First-principles data

GGA-PBEsol gives Ni₅Pd₃B₄ in Cm, #8 a density of states within about 0.4 eV of the Fermi level of 0.465 states/eV per atom. mBEEF predicts that BaTeS3 in Pnma (remark: doubtful: it includes the strain energy of another functional's geometry) has a formation energy of -1.0 eV per atom. SevenNet-0 (machine-learned potential) gives a Cd-on-Zn substitution (CdZn) in ScAg₂ZnF₇ in Imm2, #44 (1 in 4) a substitution energy of 0.5 eV. Measurements on undoped ZnS (6H, P63mc) find a band gap of 3.84 eV. DSH gives a Sc-on-Zn substitution (ScZn) (site 2 of 3) in 6H-ZnS in P6₃mc, #186 (1 in 18) (remark: doubtful: the k-mesh, or the interpolation on it, may be too coarse) a theoretical widest gap near the Fermi level of 3.340 eV and a largest spin moment on one atom of 0.410 μB. MACE-MPA-0 (machine-learned potential) predicts that CaMgRu2O6 in P312 (remark: not the ground state) has a volume of 13 Å³ per atom. SG4 predicts that the (010) Nb₅Mo surface in Cmmm, #65 (6.8 Å film) has a surface energy of 2.5 J/m². MS1 predicts that LiAgCuTaTe4 in P222 has a volume of 31 Å³ per atom. r²SCAN predicts that a neutral F vacancy (site 3 of 3) in AgSnF6 in P-1 (32-atom cell) has a density of states within about 0.4 eV of the Fermi level of 0.420 states/eV per atom. HSE gives LaAuS₂ in R3̄m, #166 a theoretical widest gap near the Fermi level of 3.326 eV and a theoretical gap between filled and empty levels of 3.326 eV. HSE predicts that a neutral Se-on-Hg antisite (next to 4 S) in Hg2Zn2S3Se in Cm (32-atom cell) has a theoretical widest gap near the Fermi level of 1.185 eV and a theoretical gap between filled and empty levels of 1.185 eV. GGA-PBEsol gives the (110) Ca₂Ru₃O₈ surface in C2/m, #12 (5.0 Å film) a surface energy of 1.1 J/m². HSE gives NaCl-type RaO a theoretical widest gap near the Fermi level of 3.158 eV and a theoretical gap between filled and empty levels of 3.158 eV.